Task: estimate the r2SCAN result for PdY2Ge in Amm2.
Answer: mean Y Bader volume 16.5 Å³, mean Pd Bader volume 29.3 Å³ and mean Ge Bader volume 29.1 Å³

Q: What does r2SCAN+rVV10 give for GaLiRb2Sb2 in Ibam?
A: The mean Rb Bader volume is 31.2 Å³, the mean Li Bader volume is 4.3 Å³, the mean Ga Bader volume is 19.6 Å³ and the mean Sb Bader volume is 52.2 Å³.

Task: estimate the r2SCAN result for HgLi2P4O12 in P2_1/c.
Answer: mean Li Bader volume 3.3 Å³, mean Hg Bader volume 18.4 Å³, mean P Bader volume 2.9 Å³ and mean O Bader volume 15.9 Å³

Q: What does r2SCAN give for GaIrNiHf in I-4m2?
A: The mean Hf Bader volume is 12.1 Å³, the mean Ni Bader volume is 13.0 Å³, the mean Ir Bader volume is 21.0 Å³ and the mean Ga Bader volume is 12.9 Å³.

Task: estimate the r2SCAN+U result for Ca2YWO6 in P21/c.
Answer: mean Ca Bader volume 11.9 Å³, mean Y Bader volume 12.1 Å³, mean W Bader volume 9.6 Å³ and mean O Bader volume 14.1 Å³

Task: estimate the r2SCAN+rVV10 result for Tl9YSe6 in I4/m.
Answer: mean Tl Bader volume 28.2 Å³, mean Y Bader volume 15.2 Å³ and mean Se Bader volume 31.6 Å³

Task: estimate the r2SCAN result for Ir3Zn22 in C2/m.
Answer: mean Ir Bader volume 19.9 Å³ and mean Zn Bader volume 13.7 Å³

Task: estimate the r2SCAN result for Rh2La7Ge2 in Imm2.
Answer: mean La Bader volume 26.3 Å³, mean Rh Bader volume 32.6 Å³ and mean Ge Bader volume 34.2 Å³

Task: estimate the r2SCAN result for La2Ir7 in R-3m.
Answer: mean La Bader volume 19.0 Å³ and mean Ir Bader volume 18.1 Å³

Q: What does r2SCAN give for Hf2NiSi2 in P4/mbm?
A: The mean Hf Bader volume is 14.1 Å³, the mean Ni Bader volume is 15.3 Å³ and the mean Si Bader volume is 17.1 Å³.

Q: What does r2SCAN give for PaPbF6 in Fm-3m?
A: The mean Pb Bader volume is 22.9 Å³, the mean Pa Bader volume is 18.4 Å³ and the mean F Bader volume is 18.4 Å³.

Task: estimate the r2SCAN+U result for Co2CrV3P6O24 in P1.
Answer: mean Co Bader volume 10.8 Å³, mean Cr Bader volume 7.5 Å³, mean V Bader volume 7.1 Å³, mean P Bader volume 2.8 Å³ and mean O Bader volume 14.8 Å³

Task: estimate the r2SCAN+rVV10 result for C12H6Br2Cu2FeN8 in C2/c.
Answer: mean Cu Bader volume 13.3 Å³, mean Fe Bader volume 7.5 Å³, mean C Bader volume 10.7 Å³, mean N Bader volume 14.4 Å³, mean H Bader volume 5.8 Å³ and mean Br Bader volume 35.7 Å³

Task: estimate the r2SCAN+rVV10 result for HgTl2Br4 in C2/m.
Answer: mean Tl Bader volume 31.2 Å³, mean Hg Bader volume 21.6 Å³ and mean Br Bader volume 35.1 Å³

Q: What does r2SCAN give for Zn2RhBa in R-3m?
A: The mean Ba Bader volume is 29.9 Å³, the mean Rh Bader volume is 27.3 Å³ and the mean Zn Bader volume is 18.3 Å³.

Q: What does r2SCAN give for GaMgCa in Pnma?
A: The mean Ca Bader volume is 16.0 Å³, the mean Mg Bader volume is 9.9 Å³ and the mean Ga Bader volume is 47.3 Å³.

Q: What does r2SCAN+rVV10 give for In2Se in C2/m?
A: The mean In Bader volume is 25.4 Å³ and the mean Se Bader volume is 29.6 Å³.

Task: estimate the r2SCAN result for NbHf in P2_1/m.
Answer: mean Hf Bader volume 18.8 Å³ and mean Nb Bader volume 21.3 Å³

Q: What does r2SCAN give for SrHCl3 in P2_1/c?
A: The mean Sr Bader volume is 18.8 Å³, the mean H Bader volume is 3.1 Å³ and the mean Cl Bader volume is 31.6 Å³.

Task: estimate the r2SCAN result for Al5Pd2La in Immm.
Answer: mean La Bader volume 22.9 Å³, mean Pd Bader volume 32.8 Å³ and mean Al Bader volume 12.0 Å³

Q: What does r2SCAN+rVV10 give for Au2FrAs in Cmcm?
A: The mean Fr Bader volume is 41.4 Å³, the mean Au Bader volume is 33.1 Å³ and the mean As Bader volume is 24.0 Å³.

Task: estimate the r2SCAN result for AlIr2ScLa in I-4m2.
Answer: mean La Bader volume 21.4 Å³, mean Sc Bader volume 10.6 Å³, mean Ir Bader volume 30.5 Å³ and mean Al Bader volume 8.5 Å³

Task: estimate the r2SCAN result for AlCrVC in P-3m1.
Answer: mean V Bader volume 10.2 Å³, mean Cr Bader volume 11.1 Å³, mean Al Bader volume 15.2 Å³ and mean C Bader volume 9.9 Å³

Q: What does r2SCAN give for ZnAl2Se3S in P1?
A: The mean Zn Bader volume is 14.3 Å³, the mean Al Bader volume is 6.0 Å³, the mean Se Bader volume is 35.1 Å³ and the mean S Bader volume is 31.9 Å³.

Task: estimate the r2SCAN+rVV10 result for ULa2Sr3As6 in C2/m.
Answer: mean Sr Bader volume 20.1 Å³, mean La Bader volume 22.8 Å³, mean U Bader volume 20.7 Å³ and mean As Bader volume 36.9 Å³

Q: What does r2SCAN+rVV10 give for C24H38N2O4 in P-1?
A: The mean C Bader volume is 9.3 Å³, the mean H Bader volume is 6.3 Å³, the mean O Bader volume is 17.8 Å³ and the mean N Bader volume is 10.1 Å³.

Task: estimate the r2SCAN result for Ba6Zn6HfS14 in I4/mcm.
Answer: mean Ba Bader volume 27.0 Å³, mean Zn Bader volume 12.4 Å³, mean Hf Bader volume 12.1 Å³ and mean S Bader volume 29.6 Å³

Task: estimate the r2SCAN result for Sn2GaCsF8 in P-1.
Answer: mean Cs Bader volume 35.9 Å³, mean Ga Bader volume 6.5 Å³, mean Sn Bader volume 24.2 Å³ and mean F Bader volume 15.6 Å³

Q: What does r2SCAN+rVV10 give for Pu3Cs2Se6 in C2/m?
A: The mean Cs Bader volume is 39.1 Å³, the mean Pu Bader volume is 21.1 Å³ and the mean Se Bader volume is 38.2 Å³.

Task: estimate the r2SCAN result for TlCsSeO3 in P-3m1.
Answer: mean Cs Bader volume 34.7 Å³, mean Tl Bader volume 29.1 Å³, mean Se Bader volume 19.4 Å³ and mean O Bader volume 16.8 Å³

Task: estimate the r2SCAN+U+rVV10 result for RbAgCuCl5 in C2/c.
Answer: mean Rb Bader volume 26.9 Å³, mean Ag Bader volume 17.2 Å³, mean Cu Bader volume 13.7 Å³ and mean Cl Bader volume 29.8 Å³

Q: What does r2SCAN give for NbCo6Ga5 in Cmmm?
A: The mean Nb Bader volume is 12.6 Å³, the mean Co Bader volume is 12.3 Å³ and the mean Ga Bader volume is 12.0 Å³.